Computed values

ZrPdS4 (space group P2/m); rVV10 (remark: without LO-TO splitting); highest Γ-point phonon frequency 321 cm⁻¹
monoclinic ordered Zr$_{0.25}$Ti$_{0.75}$O$_2$ (space group No. 8), +3% biaxial strain in the (010) plane, other dimensions held; DFT (PBEsol); calculated E$_g$^dir 2.716 eV
orthorhombic Fe$_5$Co$_3$ (space group No. 65), -1.5% biaxial strain in the (001) plane; MEAM (force field); elastic strain energy 5.969 meV/atom; average in-plane normal stress (+ tensile, − compressive) -5.730 GPa
orthorhombic Na$_2$SiO$_3$ (space group No. 36), +2% biaxial strain in the (010) plane, other dimensions held; DFT (PBEsol); electron effective mass m* 0.46 m₀
orthorhombic Nb$_2$RhGa (space group No. 47); DFT (PBE); density of states N(E) averaged over approximately E$_F$ ± 0.2 eV 0.600 states/eV per atom; Fermi-surface average of v$_F$ 4.876 10⁵ m/s
Al8As5Sb3 (space group Cm), on the lattice of Ga8As5Sb3; HSEsol; calculated E$_g$^dir 1.290 eV
monoclinic SnGe$_2$O$_6$ (space group No. 5), +2.4% biaxial strain in the (001) plane; r2SCAN meta-GGA; calculated energy gap 3.3 eV
Cd2AsBr (space group P3m1); PBE+D3(BJ) (remark: without LO-TO splitting); highest Γ-point phonon frequency 197 cm⁻¹
WO2Br2 (space group Pmma); PBE0@PBE; calculated E$_g$^dir 2.612 eV
rhombohedral ordered ZnS$_{0.8}$Se$_{0.2}$ (space group No. 160), -1.5% uniaxial strain along [11-20]; PBE+D3(BJ); direction-averaged hole mass m$_h$ (harmonic mean) 0.415 m₀
MgCdCl4, sheet; DFT (PBE); avg. NN distance r$_{NN}$ 2.561 Å; vertical distance between the top and bottom atoms 2.855 Å; unit cell dimension a 3.777 Å; cell length b 6.589 Å; Cd-site bond length averaged over the 6 nearest neighbours 2.661 Å
cubic Au$_3$Cd (space group No. 221), at 6 GPa; DFT (PBE); min. optical phonon freq. at Γ (imag. as negative) 76.66 cm⁻¹
α-CsCl (space group Pm-3m), +1% biaxial strain in the (111) plane, other dimensions held; DFT (PBEsol); elastic strain energy 0.857 meV/atom; average in-plane normal stress (+ tensile, − compressive) 0.404 GPa
HfTi2IrSi4 (space group Pm); MACE-MPA-0 (machine-learned potential); mean atomic volume 15 Å³/atom
triclinic FeC$_2$N$_2$S$_2$ (space group No. 2), +1.6% biaxial strain in the (001) plane, other dimensions held; rVV10; avg. NN distance r$_{NN}$ 1.421 Å; shortest C–neighbor distance in the first coordination shell 1.177 Å; maximum first-shell bond length around carbon 1.177 Å
orthorhombic TiV$_3$O$_8$ (space group No. 65); DFT (PBE); mean atomic volume 10 Å³/atom